DFT results

Compound & Symmetry & Case & Functional & Remark & E$_{vac}$ − E$_{CBM}$ [eV] \\
\hline
NiPSe$_{3}$ & C2/m, no. 12 & atomically thin sheet, 2 ML & r2SCAN & not the ground state & 4.70 \\